Computed values

| Compound | Symmetry | System | Theory | Result |
|---|---|---|---|---|
| CoNi3Si8 | Cmmm, orthorhombic | Au_Ni defect (site 1 of 2), 1-in-6 replacement | DFT-PBEsol | substitution energy 2.57 eV |
| MgCd2ZnS2O2 | Amm2 | - | DFT-PBEsol | volume 18.8 Å³/atom |
| m-HfO2 | - | N_O defect (3-fold site), dopant: N, 12.5% | mBJ | net spin magnetic moment per cell 1 Bohr magnetons; largest single-site spin moment (m_max) 0.562 Bohr magnetons |
| (11-20)-oriented NaYF4 surface | R-3m, rhombohedral | thickness t = 7.7 Å | HSEsol | electron affinity (EA) 1.06 eV |